First-principles data

Na9ScMo6O24 in R-3 by DFT-r2SCAN => bulk modulus 32 GPa
Co2Ga in Pnma by DFT-r2SCAN => bulk modulus 163 GPa
Ga2SiSe in I-42d by DFT-r2SCAN => bulk modulus 64 GPa
BaLa2Ru in Pmmn by DFT-PBEsol => bulk modulus 23 GPa
Mn2CuAl3 in Cmmm by DFT-r2SCAN => bulk modulus 110 GPa
Te2SO7 in Pmn21 by r²SCAN+rVV10 => bulk modulus 38 GPa
K2ZnGeTe4 in I-42m by r²SCAN+rVV10 => bulk modulus 23 GPa
WNi6Zn in Cmmm by DFT-r2SCAN => bulk modulus 228 GPa
L21 Fe2TiSi by DFT-r2SCAN => bulk modulus 251 GPa
Er3O2F5 in Pnma by r²SCAN+rVV10 => bulk modulus 123 GPa
Er4Sb3Se in I4/mmm by r²SCAN+rVV10 => bulk modulus 74 GPa
Y4As2O in I4/mmm by r²SCAN+rVV10 => bulk modulus 92 GPa